DFT results

crystal  case  theory  remark  result
vacuum-separated Hf0.5Zr0.5O2 (011) slab containing 8 cation planes and constructed from the non-centrosymmetric orthorhombic structure (space group Pca2_1)  polar axis c, Hf and Zr in alternate planes, at +1.5% biaxial strain, bare, faces named by its polarization as cut  r2SCAN+rVV10  not checked against measurements; the film left that phase as it relaxed, and what it became depends on the search  interplanar spacing of cation planes 7 and 8, indexed from the surface the polarization points toward 1.080 Å
freestanding (0001)-oriented α-Al2O3 (corundum structure, R-3c) film 8 cation layers thick  indexed on a 4.8 × 4.8 × 13.0 Å cell, with 1 × (3 O replaced by 2 N) on each face per 20 Å² cell  r2SCAN+rVV10  not checked against measurements; it may have no barrier to the lower form; only metastable  separation of cation layers 7 and 8 (layer 1 at the face with the higher vacuum level) 1.621 Å
vacuum-separated HfO2 (101) slab containing 8 cation planes and constructed from the non-centrosymmetric orthorhombic structure (space group Pca2_1)  polar axis c, with 1 × (O replaced by 2 F) on each face per 36 Å² cell  r2SCAN+rVV10  not checked against measurements; it may have no barrier to the lower form; only metastable  interplanar spacing of cation planes 7 and 8, indexed from the surface the polarization points toward 1.671 Å
a free-standing (101) film of 8 cation layers cut from polar orthorhombic (Pca21) ZrO2  polar axis c, 1×2 cell, with 3 × (OH⁻ added on the positive face and H⁺ added on the negative face) per 74 Å² cell  r2SCAN+rVV10  not checked against measurements  interplanar spacing of cation planes 7 and 8, indexed from the surface the polarization points toward 1.690 Å
a free-standing (110) film of 16 cation layers cut from rock salt (Fm-3m) MgO  bare  r2SCAN+rVV10  not checked against measurements  distance between cation planes 7 and 8, counting inward from the surface (average of top and bottom faces) 1.479 Å; distance between cation planes 8 and 9, counting inward from the surface (average of top and bottom faces) 1.482 Å
(0001) slab in vacuum with 10 cation layers cleaved from bulk wurtzite AlN (space group P6_3mc)  2×2 cell, with 3 × (OH⁻ added on the positive face and H⁺ added on the negative face) per 33 Å² cell  r2SCAN+rVV10  not checked against measurements  interplanar spacing of cation planes 7 and 8, indexed from the surface the polarization points toward 2.495 Å; interplanar spacing of cation planes 8 and 9, indexed from the surface the polarization points toward 2.495 Å; interplanar spacing of cation planes 9 and 10, indexed from the surface the polarization points toward 2.499 Å
isolated slab of 10 cation layers cleaved from bulk rutile TiO2 (P42/mnm) along the (001) plane  at -2% biaxial strain, bare  r2SCAN+rVV10  not checked against measurements  separation of cation layers 7 and 8 (layer 1 at the face with the higher vacuum level) 1.076 Å; separation of cation layers 8 and 9 (layer 1 at the face with the higher vacuum level) 2.086 Å; separation of cation layers 9 and 10 (layer 1 at the face with the higher vacuum level) 0.825 Å